Relaxed structures from a DFT study of these cases:
- the reaction Co(PEt3)* + PEt3(g) → Co(PEt3)2* at the added Co atom (originally bonded to 4 Cl) on CoCl2(10-14) with one added CoCl2 unit
- the reaction Co(PEt3)2* + 2 Cl* → CoCl2(PEt3)2(g) at the added Co atom (originally bonded to 4 Cl) on CoCl2(10-14) with one added CoCl2 unit
- the reaction Co* + 2 Cl* → CoCl2(g) at the added Co atom (originally bonded to 4 Cl) on CoCl2(10-14) with one added CoCl2 unit
- the reaction Co* + 2 Cl* + 2 PEt3(g) → CoCl2(PEt3)2(g) at the added Co atom (originally bonded to 4 Cl) on CoCl2(10-14) with one added CoCl2 unit
- the etch reaction CoCl2(s) + 2 PEt3(g) → CoCl2(PEt3)2(g) of bulk CoCl2 (R-3m)
- the added Co atom (originally bonded to 4 Cl) carrying 1 PEt3 on CoCl2(10-14) with one added CoCl2 unit
- the added Co atom (originally bonded to 4 Cl) carrying 2 PEt3 on CoCl2(10-14) with one added CoCl2 unit

They can include metastable forms and reference structures, such as a clean host or a free molecule. Learned potentials proposed many of the starting structures, and made any amorphous part.

A slab (C12Cl50Co25H30P2, net moment 75 μB), relaxed in r2SCAN+rVV10 with the first 18 atoms held:
119
Lattice="12.6963 0 0 4.9352 11.6979 0 0 0 30" pbc="T T F"
Cl 12.586 0.162 6.004
Cl 2.826 2.115 6
Cl 5.766 4.064 6.002
Cl 8.706 6.013 6.003
Cl 11.646 7.96 6.004
Cl 14.584 9.909 6.005
Cl 7.898 0.851 6.411
Cl 10.836 2.801 6.411
Cl 13.774 4.753 6.413
Cl 4.016 6.702 6.414
Cl 6.955 8.65 6.414
Cl 9.894 10.598 6.411
Co 10.335 0.365 6.519
Co 13.272 2.317 6.518
Co 3.514 4.268 6.518
Co 6.454 6.216 6.52
Co 9.395 8.165 6.52
Co 12.332 10.114 6.519
Co 7.802 0.999 8.816
Co 10.738 2.947 8.817
Cl 8.351 3.357 8.85
Co 13.668 4.914 8.821
Co 3.906 6.872 8.838
Co 6.841 8.818 8.838
Co 9.786 10.761 8.82
Cl 10.204 0.565 8.859
Cl 5.419 1.411 8.862
Cl 13.138 2.522 8.855
Cl 3.374 4.485 8.853
Cl 11.283 5.302 8.864
Cl 6.308 6.436 8.857
Cl 14.224 7.271 8.892
Cl 9.246 8.382 8.853
Cl 4.462 9.219 8.927
Cl 12.195 10.32 8.855
Cl 7.398 11.165 8.891
Cl 7.741 1.107 11.256
Co 5.374 1.51 11.304
Cl 2.993 1.965 11.269
Cl 10.661 3.044 11.256
Co 8.285 3.457 11.275
Cl 5.89 3.908 11.283
Cl 13.593 4.994 11.261
Co 11.21 5.383 11.305
Cl 8.801 5.839 11.284
Cl 3.837 6.936 11.291
Co 14.141 7.351 11.338
Cl 11.717 7.753 11.27
Cl 6.808 8.908 11.291
Cl 9.74 10.861 11.26
Co 7.356 11.274 11.336
Co 4.407 9.302 11.389
Cl 14.701 9.697 11.446
Cl 4.977 11.669 11.445
Co 2.789 2.182 13.586
Co 5.734 4.094 13.615
Co 8.69 6.054 13.616
Co 11.596 8.023 13.588
Cl 5.294 1.692 13.735
Cl 8.189 3.602 13.688
Cl 11.074 5.526 13.737
Cl 13.947 7.405 13.761
Cl 4.356 9.377 13.783
Cl 7.382 11.473 13.759
Co 12.68 0.125 13.885
Co 14.583 9.81 13.888
Cl 10.321 0.39 14.032
Cl 13.247 2.447 13.971
Cl 12.223 10.189 13.97
Cl 3.507 4.304 14.201
Cl 9.362 8.187 14.201
Cl 6.461 6.206 14.256
H 8.078 1.068 15.392
H 10.522 2.74 15.404
Cl 14.626 9.532 16.305
Cl 5.157 11.672 16.298
C 7.904 1.374 16.425
H 7.464 2.375 16.382
C 10.321 2.998 16.446
H 9.57 3.794 16.429
H 6.053 0.287 16.546
H 12.02 4.309 16.599
H 4.763 8.624 16.698
C 6.974 0.388 17.122
H 12.355 2.667 17.123
C 11.602 3.455 17.135
Co 15.789 11.284 17.076
P 9.555 1.519 17.204
H 12.361 11.094 17.185
H 5.417 7.239 17.562
C 5.185 8.301 17.649
H 6.124 8.837 17.795
H 6.709 0.718 18.13
H 11.424 3.759 18.17
H 7.401 3.219 18.595
H 15.963 8.007 18.601
H 8.888 4.163 18.66
C 4.207 8.529 18.801
C 9.19 2.026 18.935
C 8.371 3.304 19.088
P 16.454 10.288 19.066
H 6.044 10.911 19.079
H 12.58 1.377 19.323
H 8.675 1.178 19.397
H 10.152 2.115 19.447
H 4.612 8.135 19.739
C 5.255 11.013 19.829
H 14.31 9.779 19.951
H 8.189 3.518 20.143
C 12.84 0.784 20.202
C 15.198 10.23 20.406
H 1.067 1.192 20.615
H 14.93 11.268 20.623
H 5.55 10.412 20.695
H 12.055 0.92 20.95
H 15.815 8.449 21.495
C 15.587 9.498 21.686
H 16.46 9.952 22.158
H 14.769 9.531 22.408

A slab (C12Cl50Co25H30P2, net moment 75 μB), relaxed in r2SCAN+rVV10 with the first 18 atoms held:
119
Lattice="12.6963 0 0 4.9352 11.6979 0 0 0 30" pbc="T T F"
Cl 12.586 0.162 6.004
Cl 2.826 2.115 6
Cl 5.766 4.064 6.002
Cl 8.706 6.013 6.003
Cl 11.646 7.96 6.004
Cl 14.584 9.909 6.005
Cl 7.898 0.851 6.411
Cl 10.836 2.801 6.411
Cl 13.774 4.753 6.413
Cl 4.016 6.702 6.414
Cl 6.955 8.65 6.414
Cl 9.894 10.598 6.411
Co 10.335 0.365 6.519
Co 13.272 2.317 6.518
Co 3.514 4.268 6.518
Co 6.454 6.216 6.52
Co 9.395 8.165 6.52
Co 12.332 10.114 6.519
Co 7.797 1.005 8.819
Co 10.732 2.957 8.82
Co 13.666 4.923 8.831
Co 3.903 6.864 8.847
Co 6.84 8.809 8.824
Co 9.798 10.753 8.815
Cl 10.197 0.572 8.857
Cl 5.416 1.411 8.864
Cl 13.136 2.534 8.853
Cl 8.348 3.361 8.863
Cl 3.371 4.485 8.857
Cl 11.284 5.309 8.878
Cl 6.306 6.428 8.857
Cl 14.226 7.272 8.92
Cl 9.25 8.374 8.852
Cl 4.452 9.207 8.907
Cl 12.202 10.32 8.856
Cl 7.412 11.159 8.851
Cl 0.043 0.001 11.257
Cl 7.73 1.106 11.26
Co 5.359 1.505 11.308
Cl 2.967 1.955 11.279
Cl 10.66 3.046 11.264
Co 8.277 3.452 11.297
Cl 5.873 3.891 11.294
Cl 13.596 4.996 11.282
Co 11.211 5.389 11.326
Cl 8.798 5.832 11.299
Cl 3.847 6.952 11.312
Cl 11.723 7.757 11.296
Cl 6.796 8.903 11.263
Cl 9.742 10.855 11.25
Co 7.367 11.256 11.278
Co 14.147 7.358 11.383
Co 4.403 9.313 11.363
Cl 14.719 9.704 11.489
Co 12.566 0.196 13.575
Co 2.839 2.15 13.612
Co 5.746 4.099 13.627
Co 8.7 6.053 13.634
Co 11.618 8.046 13.619
Cl 5.264 1.661 13.747
Cl 8.167 3.593 13.709
Cl 11.076 5.52 13.747
Cl 7.307 11.423 13.672
Cl 13.958 7.435 13.798
Cl 4.419 9.507 13.784
Cl 10.331 0.466 13.98
Co 14.595 9.87 13.98
Cl 12.228 10.22 13.962
Cl 13.289 2.326 14.177
Cl 3.504 4.297 14.178
Cl 6.455 6.23 14.21
Cl 9.374 8.19 14.217
H 8.098 0.966 15.533
H 10.437 2.587 15.526
H 5.925 10.874 16.037
Cl 14.642 9.602 16.323
H 7.395 2.324 16.39
C 7.842 1.334 16.53
C 10.243 2.928 16.544
H 9.514 3.741 16.464
H 6.179 8.57 16.493
H 8.276 11.497 16.478
H 5.99 0.237 16.588
H 11.976 4.21 16.608
H 4.432 8.333 16.566
H 1.032 0.776 16.739
C 6.172 11.421 16.953
C 5.357 8.255 17.138
C 6.871 0.379 17.217
C 11.529 3.411 17.201
H 12.26 2.604 17.267
C 7.638 11.208 17.315
P 9.426 1.544 17.426
H 5.514 7.2 17.371
H 12.258 11.098 17.377
H 7.852 10.162 17.537
Co 15.377 11.174 17.805
H 2.995 0.108 18.18
H 6.541 0.763 18.185
H 11.357 3.794 18.209
P 4.94 10.859 18.184
H 7.201 3.416 18.439
C 5.293 9.072 18.424
H 8.689 4.362 18.512
C 8.946 2.262 19.047
C 8.135 3.551 18.988
H 6.23 8.993 18.984
H 1.086 1.86 19.127
H 4.497 8.706 19.08
H 8.41 1.471 19.575
H 9.87 2.408 19.615
H 12.118 1.714 19.69
Cl 14.612 10.576 19.774
C 5.469 11.557 19.791
C 13.14 1.377 19.866
H 7.877 3.879 19.997
H 6.487 11.211 19.995
H 4.81 11.097 20.533
H 0.748 1.732 20.852
